When xenotime YPO4 in I41/amd is calculated with r²SCAN, the shear modulus is 65 GPa and the Young's modulus is 171 GPa.
When α-Mn2O3 in Pbca, #61 is calculated with r2SCAN+U, the shear modulus is 53 GPa and the Young's modulus is 143 GPa.
We ran r2SCAN+U on Mn3Li2O7 in P-1, #2 and found that its shear modulus is 57 GPa and its Young's modulus is 143 GPa.
We ran r2SCAN+U on hexagonal perovskite NiBaO3 and found that its shear modulus is 30 GPa and its Young's modulus is 81 GPa.